Calculated properties

Q: What does RPBE on rescaled PBEsol geometries give for atomic hydrogen adsorbed on the (111) surface of cubic Cu in Fm-3m (unreconstructed, with the B step (close-packed, with a triangular microfacet), on the vicinal (332) surface with terraces 11.7 Å wide, one H per 7.6 Å of step, with H at the step, in an hcp hollow, bonded to 1 Cu of the step's edge and 2 Cu of the terrace) (remark: not checked against measurements; sensitive to the k-mesh)?
A: The energy relative to the most stable terrace site is -0.01 eV.

Q: What does PBEsol give for adsorbed atomic H on the (0001) surface of Ru in P63/mmc (unreconstructed, with the A step (close-packed, with a square microfacet), on the vicinal (01-19) surface with terraces 10.5 Å wide on average, between A and B steps in turn, one H per 8.1 Å of step, with H at the step, in an fcc hollow, bonded to 1 Ru of the step's edge and 2 Ru of the terrace) (remark: not checked against measurements)?
A: The energy relative to the most stable terrace site is 0.06 eV.

Q: What does RPBE on rescaled PBEsol geometries give for atomic oxygen adsorbed on the (111) surface of cubic Rh in Fm-3m (unreconstructed, with the B step (close-packed, with a triangular microfacet), on the vicinal (332) surface with terraces 12.3 Å wide, one O per 8.0 Å of step, with O at the step, in an fcc hollow, bonded to 2 Rh of the step's edge and 1 Rh of the terrace) (remark: not checked against measurements)?
A: The energy relative to the most stable terrace site is -0.16 eV.